PBE gives barium iron tantalate in No. 123 (biaxially strained by -1% in the (001) plane) (remark: not the ground state) a net spin moment of 0.42 μB per atom.
GLLB-SC predicts that Ta3VO10 in Pm (+3.6% biaxial strain in the (001) plane) has a theoretical minimum vertical band gap of 2.930 eV.
PBEsol gives Cd3ZnSe4 in No. 8 (biaxially strained by -2% in the (010) plane) a hole conductivity effective mass (directional harmonic mean) of 0.195 m_e, a total energy per atom referenced to zero strain of 5.363 meV/atom and a mean in-plane stress (negative in compression) of -1.454 GPa.
MACE-MPA-0 (machine-learned potential) gives BiInH6 in No. 139 a cell volume per atom of 16.4 A^3/atom.